Computed values

Task: estimate the r²SCAN result for triclinic K$_2$CaCr$_2$O$_8$·2H$_2$O (P-1, No. 2).
Answer: 1s orbital population per H atom (occupied states) 0.3 and occupied H 1s band center relative to the valence band maximum -6.64 eV

Task: estimate the r²SCAN result for tetragonal AuYSe$_2$ (P-42$_1$m, No. 113).
Answer: atomic volume 24.1 Å3/atom

Q: What does r²SCAN give for tetragonal InAu$_4$Ag$_4$ (I4/mmm, No. 139)?
A: The mean atoms-in-molecules (AIM) charge on Ag is 0.11 e, the mean atoms-in-molecules (AIM) charge on Au is -0.28 e and the mean atoms-in-molecules (AIM) charge on In is 0.70 e.

Q: What does r²SCAN shifted to the HSE06 gap give for CsNa2Ca2F7 (I4/mmm)?
A: The direct-transition absorption onset at α = 1 × 10⁴ cm⁻¹ is 8.97 eV, the calculated onset energy in excess of the band gap E$_g$ is 0.23 eV, the direct-transition absorption onset at α = 10 × 10⁴ cm⁻¹ is 9.67 eV, the linear absorption coefficient (direct transitions, 589 nm) is 0.00 per μm and the η$_{max}$ of an ideal 0.5 μm thick solar cell (direct transitions only) is 0.0 %.

Task: estimate the r²SCAN result for cubic Hg$_3$RbFr$_4$F$_{12}$ (Im-3m, No. 229).
Answer: Hg 5d contribution to N(E$_F$) in states per eV per Hg atom 0.58 and F 2p contribution to N(E$_F$) in states per eV per F atom 0.28

Q: What does r²SCAN give for monoclinic ZnNi$_3$Si$_5$ (C2/c, No. 15)?
A: The mean atoms-in-molecules (AIM) charge on Ni is -0.92 e, the mean atoms-in-molecules (AIM) charge on Zn is 0.41 e and the mean atoms-in-molecules (AIM) charge on Si is 0.47 e.

Q: What does r²SCAN+rVV10 give for monoclinic PuTl$_2$Cl$_6$ (C2/m, No. 12)?
A: The effective mass of holes at 16° to the ab-plane normal is 5.4 mₑ, the hole effective mass along [010] is 16 mₑ and the hole effective mass at 16° from the a axis is 34 mₑ.

Q: What does r²SCAN give for orthorhombic CrInZnSe$_4$ (Imma, No. 74)?
A: The conduction-band effective mass is 0.92 mₑ.

Task: estimate the HSE06 result for VCoGe (Pnma).
Answer: smallest principal electron effective mass 0.83 mₑ, largest principal electron effective mass 1.8 mₑ, electron DOS mass m$_{de}$ 2.1 mₑ, electron effective density of states (Nc) at 300 K 7.7e+19 cm^-3, hole effective mass m$_p$* 1.4 mₑ and m$_h$* in the lightest direction 1.2 mₑ

Task: estimate the r²SCAN result for tetragonal ZnCuPd$_6$ (P4/mmm, No. 123).
Answer: G-modulus 43.1 GPa, E-modulus 119 GPa, Poisson ratio (ν) 0.39, crystallographic density D$_x$ 11.1 g/cm^3, bulk modulus (K) 175 GPa and universal anisotropy index (5G_V/G$_R$ + K$_V$/K$_R$ − 6) 1.6

Task: estimate the r²SCAN+rVV10 result for Fr2Zn2Se3 (C2/m).
Answer: V$_{zz}$ at the Fr nucleus -23.1 ×10²¹ V/m², η$_Q$(Fr) 0.52, V$_{zz}$ at the Zn nucleus 1.38 ×10²¹ V/m², η$_Q$(Zn) 0.68, magnitude of the Zn quadrupole coupling constant 4.06 MHz and highest ν$_{NQR}$(Zn) 1.13 MHz

Task: estimate the HSE06 result for monoclinic P$_2$Se$_3$ (P2$_1$/c, No. 14).
Answer: calculated band gap 2.48 eV